Simulation summary

tetragonal MgScHf (I4mm, tetragonal)
functional: MS2
density of states within about 0.2 eV of the Fermi energy: 0.727 states/eV per atom
Fermi-surface average of v_F: 2.920 10⁵ m/s

tetragonal Al4Co5 (I4/mmm, tetragonal)
functional: DFT-PBEsol
E_f: -0.29 eV atom⁻¹

Ti4O5 (I4/m), +2% uniaxial strain along [001]
functional: DFT-PBEsol
volume per atom: 9.9 Å³/atom

monoclinic ordered InGaS0.5Te2.5 (Cm, monoclinic)
functional: PET-OMAD-S (machine-learned potential)
minimum optical phonon frequency ω_min at the Γ point (imaginary modes negative): 21.34 1/cm

tetragonal ordered MgS0.375Se0.5Te0.125 (P4/mmm, tetragonal)
functional: PET-OMat-S (machine-learned potential)
C44: 40.81 GPa
Poisson's ratio (Voigt–Reuss–Hill average): 0.222
longitudinal wave velocity of the polycrystalline aggregate: 5.561 km/s
transverse wave speed c_T in a polycrystalline solid: 3.326 km/s
θ_D from the mean sound velocity: 399.7 K

tetragonal CH4N2Se (P-42_1m, tetragonal), biaxial ε_∥ = +2%, (001) plane
functional: rVV10
remark: doubtful
hole effective mass (harmonic mean over directions): 2.187 m₀

tetragonal Co2IrNi (P4/mmm, tetragonal)
functional: DFT-PBEsol
density ρ: 13.43 g cm⁻³
average nearest-neighbour interatomic distance: 2.526 Å
lattice parameter a: 3.574 Å
unit-cell edge length c: 3.570 Å
mean Ir-site bond distance (CN = 12): 2.526 Å

Bi4SSeTe4 (R3m), -1% uniaxial strain along [11-20]
functional: r2SCAN+rVV10
volume per atom: 32.3 Å³/atom

hexagonal cesium hydrogen difluoride (CsHF2) (P6_3/mmc, hexagonal)
functional: TASK
calculated min. direct gap: 9.704 eV

cubic Sn3As4 (P-43m, cubic), at a pressure of 2 GPa
functional: DFT (LDA)
volume per atom: 25.0 Å³/atom

half-Heusler ScNiSb (F-43m)
functional: DFT-r2SCAN
bulk modulus B_0: 112 GPa

LiCdSeH (R-3m)
functional: r2SCAN+rVV10
hole effective mass (harmonic mean over directions): 0.700 m₀

Ba2Ti2O5 (Pmmm)
functional: DFT-r2SCAN
E_f: -3.19 eV atom⁻¹

orthorhombic ScCoC2 (Amm2, orthorhombic)
functional: vdW-DF-C09
density of states within about 0.2 eV of the Fermi energy: 0.390 states/eV per atom

orthorhombic MnFe2Ni5 (Cmmm, orthorhombic)
functional: r2SCAN-L
net spin moment: 1.46 μ_B/atom

TaNbC2 (P-3m1)
functional: DFT-PBEsol
remark: doubtful
density of states within about 0.2 eV of the Fermi energy: 0.482 states/eV per atom